First-principles data

HSE06 run on C10H15Br2Cl3O (P21) finished: calculated E_gap = 5.3 eV
r2SCAN run on AgZr2Sc (Pmma) finished: ⟨V_Bader⟩(Sc) = 13.1 Å³, ⟨V_Bader⟩(Zr) = 23.3 Å³, ⟨V_Bader⟩(Ag) = 27.1 Å³
r2SCAN run on AlPt2ScSr (I-4m2) finished: calculated E_gap = 0.0 eV
r2SCAN+rVV10 run on AgSbCl6 (C2/m) finished: average electron effective mass = 1.70 m_0
r2SCAN run on Ga3CuY2 (Fmmm) finished: ⟨V_Bader⟩(Y) = 16.1 Å³, ⟨V_Bader⟩(Cu) = 19.1 Å³, ⟨V_Bader⟩(Ga) = 22.5 Å³
r2SCAN+rVV10 run on In2Y5Te2 (Cmce) finished: modulus of the Y atomic spin moment with SO coupling = 0.28 Bohr magnetons, net spin moment with SOC = 3.00 μB per formula unit
r2SCAN run on Sn4Mn6LaGe2 (P6/mmm) finished: magnetization = 1.01 T, spin polarization at EF = -31 %
r2SCAN+rVV10 shifted to the HSE06 gap run on CsYMgI6 (P312) finished: photon energy at which the direct absorption coefficient reaches 1 μm⁻¹ = 4.22 eV, calculated excess of the optical onset over the energy gap = 0.02 eV, photon energy at which the direct absorption coefficient reaches 10 μm⁻¹ = 4.36 eV, linear absorption coefficient (direct transitions, 589 nm) = 0.00 per μm, ideal solar cell efficiency for a 0.5 μm thick absorber with direct absorption only = 0.0 %
r2SCAN+U shifted to the HSE06 gap run on MoSn2Sr3O9 (C2/m) finished: RI (long-wavelength limit) = 2.03, clamped-ion dielectric permittivity ε(∞) = 4.12, index of refraction at 589 nm = 2.09, birefringence Δn at long wavelengths = 0.054, Δn(589 nm) = 0.068, photon energy at which the direct absorption coefficient reaches 1 μm⁻¹ = 3.42 eV
r2SCAN run on CoMnLaP2 (I-4m2) finished: formation energy from the elements = -1.0 eV/atom
r2SCAN run on Au2Ca2Sr (Cmc2_1) finished: DOS at EF = 0.53 per eV per atom
r2SCAN+rVV10 run on PaBa2P3 (C2/m) finished: formation energy from the elements = -1.4 eV/atom